First-principles data

At the DFT (PBE) level, Ga2AlP2As (space group P3m1) shows a bulk modulus of 73 GPa.